Simulation summary

When HeRb2K2ZrPo4 in I41/acd (no spin) is calculated with r2SCAN, the calculated band gap is 1.4 eV.
We ran r2SCAN+U on Mn3F8 in Cmmm and found that its calculated band gap is 0.0 eV.
When Cs4LiInSn3 in P1 is calculated with QSGW, the calculated band gap is 1.2 eV.
We ran r2SCAN+rVV10 on LaCuSiTe4 in #13 and found that its calculated band gap is 0.0 eV.
We ran HSE06 on KNaVMoO6 in #129 and found that its calculated band gap is 0.6 eV.
We ran HSE06 on Cd6BeCoCr16S32 in Pmm2 and found that its calculated band gap is 1.9 eV.
When tetragonal tungsten bronze Sr3Nb5O15 is calculated with r2SCAN, the calculated band gap is 0.0 eV.
We ran r2SCAN on RuSiO4 in #109 and found that its calculated band gap is 0.4 eV.
We ran HSE06 on BiNbReO6 in #7 and found that its calculated band gap is 1.9 eV.
When TcAu2Tl5 in #150 (no spin) is calculated with r2SCAN, the calculated band gap is 0.0 eV.
When LaGa3O6 in #33 is calculated with r2SCAN, the calculated band gap is 3.4 eV.
We ran r2SCAN+rVV10 on LaGeP2 in C2/m and found that its calculated band gap is 0.0 eV.
When Ti15MnC13 in #160 is calculated with PBEsol, the calculated band gap is 0.0 eV.
When BiGeS4 in #147 is calculated with r2SCAN+rVV10, the calculated band gap is 0.2 eV.
We ran r2SCAN+rVV10 on LaMg2MnGaP4 in #11 and found that its calculated band gap is 0.5 eV.
When GaSbTe in #166 is calculated with r2SCAN+rVV10, the calculated band gap is 0.0 eV.
When CaAs in #194 (no spin) is calculated with r2SCAN, the calculated band gap is 0.2 eV.
When HfMo2O5 in #7 is calculated with r2SCAN, the calculated band gap is 0.0 eV.
When Re4Sb2Se11 in P1 is calculated with HSE06, the calculated band gap is 1.2 eV.
We ran QSGW on Li5MgAl3TiF20 in #35 and found that its calculated band gap is 11.3 eV.
We ran r2SCAN on LiMnCoGe in #216 and found that its calculated band gap is 0.0 eV.
When MgW3CN4 in #160 is calculated with HSE06 (remark: without spin-orbit coupling), the calculated band gap is 0.0 eV.
We ran HSE06 on zinc blende SrO and found that its calculated band gap is 3.9 eV. As measured, SrO (Fm-3m) has a band gap of 5.77 eV.
We ran HSE06 on HPC-Bi2O3 and found that its calculated band gap is 2.5 eV. Experimentally, Bi2O3 (phase not stated) has a band gap of 2.8 eV (n-type electrode).
We ran r2SCAN on YNbCo in #57 and found that its calculated band gap is 0.0 eV.
When ZnGaN2 in Pna21 is calculated with r2SCAN, the calculated band gap is 0.0 eV.
We ran r2SCAN on Rb5ZnGeBr3 in P-4m2 and found that its calculated band gap is 0.1 eV.
When In2GeO2 in #113 is calculated with r2SCAN, the calculated band gap is 0.6 eV.
We ran r2SCAN on Mn2N in I41/amd and found that its calculated band gap is 0.0 eV.
When Ni2InAlO5 in #187 is calculated with r2SCAN+U, the calculated band gap is 0.3 eV.
We ran HSE06 on SrB2O3(OH)2 in #4 and found that its calculated band gap is 7.4 eV.
We ran r2SCAN on BaHf5Sn3 in #123 and found that its calculated band gap is 0.0 eV.